Computed values

formula & space group & theory & remark & ΔE$_{f}$ [eV per atom] \\
\hline
Ba$_{2}$PdGa$_{2}$ & C2/m, #12 & r2SCAN meta-GGA & doubtful: it includes the strain energy of another functional's geometry & -0.53 \\